First-principles data

With r2SCAN, we obtain for tetragonal CuTh2 (space group I4/mcm) a principal component of the electric field gradient at the thorium site of -41.8 ×10²¹ V/m², a quadrupole asymmetry parameter for thorium of 0.08, a magnitude of e²qQ/h at the Th site of 3140 MHz, a highest nuclear quadrupole resonance frequency of thorium of 941 MHz, a principal component of the electric field gradient at the copper site of -0.39 ×10²¹ V/m² and a quadrupole asymmetry parameter for copper of 0.00. Calculations on NaU(SO4)2·H2O (space group P3221) with r²SCAN+U shifted to the HSE06 gap yield a n_∞ of 1.65, a high-frequency dielectric constant of 2.72, a refractive index at 589 nm of 1.67, a long-wavelength refractive-index anisotropy of 0.021, a Δn at 589 nm of 0.019 and a constringence of 42.